{"compound": "CdZn2Sn3O9", "space_group": "P3c1, No. 158", "method": "r2SCAN meta-GGA", "shear modulus [GPa]": 81, "Young's modulus [GPa]": 213}
{"compound": "Ba2TiO4", "space_group": "P21/c, No. 14", "method": "r2SCAN+U", "shear modulus [GPa]": 31, "Young's modulus [GPa]": 82}
{"compound": "RbLi2Mn2SiAs", "space_group": "P4/nmm", "method": "r2SCAN meta-GGA", "shear modulus [GPa]": 23, "Young's modulus [GPa]": 53}
{"compound": "Zr2InN MAX phase", "method": "r2SCAN meta-GGA", "shear modulus [GPa]": 86, "Young's modulus [GPa]": 216}
{"compound": "ZnAs2O4", "space_group": "P42/mbc, No. 135", "method": "r2SCAN meta-GGA", "shear modulus [GPa]": 25, "Young's modulus [GPa]": 65}
{"compound": "CsK3LaBi3S8", "space_group": "R-3m, No. 166", "method": "r2SCAN+rVV10", "shear modulus [GPa]": 24, "Young's modulus [GPa]": 60}
{"compound": "CsLiCu2Si4O12", "space_group": "C2/m, No. 12", "method": "r2SCAN+U", "shear modulus [GPa]": 41, "Young's modulus [GPa]": 103}
{"compound": "Mg24Zn4CrV3O32", "space_group": "I4/mmm, No. 139", "method": "r2SCAN+U", "shear modulus [GPa]": 114, "Young's modulus [GPa]": 279}
{"compound": "Al6Mo8ReN18", "space_group": "Amm2, No. 38", "method": "r2SCAN meta-GGA", "shear modulus [GPa]": 202, "Young's modulus [GPa]": 491}
{"compound": "KSnCl3", "space_group": "P212121, No. 19", "method": "r2SCAN+rVV10", "shear modulus [GPa]": 8, "Young's modulus [GPa]": 20}
{"compound": "SrBe3O4", "space_group": "P-62c, No. 190", "method": "r2SCAN meta-GGA", "shear modulus [GPa]": 85, "Young's modulus [GPa]": 214}
{"compound": "SnSe2", "space_group": "Pnma, No. 62", "method": "r2SCAN meta-GGA", "shear modulus [GPa]": 17, "Young's modulus [GPa]": 42}
{"compound": "half-Heusler ThPtSn", "method": "r2SCAN+rVV10", "shear modulus [GPa]": 47, "Young's modulus [GPa]": 125}
{"compound": "cristobalite-like BPO4", "method": "r2SCAN meta-GGA", "shear modulus [GPa]": 66, "Young's modulus [GPa]": 148}
{"compound": "NiPtAl2", "space_group": "Fm-3m, No. 225", "method": "r2SCAN meta-GGA", "shear modulus [GPa]": 54, "Young's modulus [GPa]": 148}
{"compound": "Zr5Ga3", "space_group": "P63/mcm", "method": "r2SCAN meta-GGA", "shear modulus [GPa]": 72, "Young's modulus [GPa]": 179}
{"compound": "Ra2InPaO6", "space_group": "P4/mmm, No. 123", "method": "r2SCAN meta-GGA", "shear modulus [GPa]": 68, "Young's modulus [GPa]": 173}
{"compound": "WIr", "space_group": "P2/m, No. 10", "method": "DFT (PBEsol)", "shear modulus [GPa]": 164, "Young's modulus [GPa]": 425}
{"compound": "Li24CuZn7P4", "space_group": "P3m1, No. 156", "method": "r2SCAN meta-GGA", "shear modulus [GPa]": 28, "Young's modulus [GPa]": 69}
{"compound": "Fe2Pt3Al", "space_group": "P-3m1", "method": "r2SCAN meta-GGA", "shear modulus [GPa]": 91, "Young's modulus [GPa]": 238}
{"compound": "LaScZr2S6", "space_group": "C2/m, No. 12", "method": "r2SCAN meta-GGA", "shear modulus [GPa]": 43, "Young's modulus [GPa]": 106}
{"compound": "Ba2CaSc4In3O2", "space_group": "I4/mmm, No. 139", "method": "r2SCAN meta-GGA", "shear modulus [GPa]": 27, "Young's modulus [GPa]": 66}
{"compound": "CrOF", "space_group": "P-3, No. 147", "method": "r2SCAN+U+rVV10", "shear modulus [GPa]": 37, "Young's modulus [GPa]": 95}
{"compound": "CuBe3AlO5", "space_group": "P3m1, No. 156", "method": "r2SCAN meta-GGA", "shear modulus [GPa]": 125, "Young's modulus [GPa]": 313}
{"compound": "KLaF4", "space_group": "I41/amd, No. 141", "method": "r2SCAN meta-GGA", "shear modulus [GPa]": 27, "Young's modulus [GPa]": 69}
{"compound": "KHf5Se8", "space_group": "C2/m, No. 12", "method": "r2SCAN meta-GGA", "shear modulus [GPa]": 28, "Young's modulus [GPa]": 72}
{"compound": "PtCu3", "space_group": "I4132", "method": "r2SCAN meta-GGA", "shear modulus [GPa]": 52, "Young's modulus [GPa]": 142}
{"compound": "LiInN", "space_group": "P63/mmc, No. 194", "method": "r2SCAN meta-GGA", "shear modulus [GPa]": 62, "Young's modulus [GPa]": 153}
{"compound": "NdHTe", "space_group": "P4/nmm", "method": "r2SCAN+rVV10", "shear modulus [GPa]": 41, "Young's modulus [GPa]": 102}
{"compound": "CsTeOF5", "space_group": "P1, No. 1", "method": "r2SCAN meta-GGA", "shear modulus [GPa]": 6, "Young's modulus [GPa]": 16}
{"compound": "TaN", "space_group": "P63/mmc", "method": "DFT (PBEsol)", "shear modulus [GPa]": 229, "Young's modulus [GPa]": 569, "experiment": "TaN (hexagonal): Young's modulus = 590 GPa"}
{"compound": "NbO", "space_group": "Pm-3m", "method": "r2SCAN meta-GGA", "shear modulus [GPa]": 157, "Young's modulus [GPa]": 393}